Simulation summary

Compound & System & Functional & Remark & Result \\
\hline
N on O's site in amorphous In-Zn oxide (In:Zn = 1:5) & at an O site originally bonded to Zn at 2.08 Å, Zn at 2.08 Å, In at 2.20 Å, In at 2.31 Å & r²SCAN & a learned potential made the glass; not checked against measurements, and a related check on crystals missed; a single hole may be bound too weakly; one site in one model; includes a lasting rearrangement of the glass & (0/1+) defect level below the bottom of the conduction band 0.43 eV; (0/1+) defect level above the top of the valence band 0.53 eV \\
hydrogen interstitial defect in amorphous In-Si-Zn oxide of metal composition In:Si:Zn = 3:1:2 & site average & HSE06 (relaxed in HSE06) & a learned potential made the glass; not checked against measurements; the RPA puts such levels lower in energy; some of its traps are shallow in r2SCAN, and may ionise in a larger cell & (1-/1+) defect level below the bottom of the conduction band -0.51 eV; Ec − E(+1/-1), both charge states taken after any downhill hop -0.51 eV \\